Ta<sub>2</sub>CBr<sub>2</sub> in No. 166 by r2SCAN+rVV10 => average volume per atom 17.4 Å3/atom
Mg<sub>3</sub>ZrAu<sub>4</sub> in No. 229 by DFT (r2SCAN) => average volume per atom 18.3 Å3/atom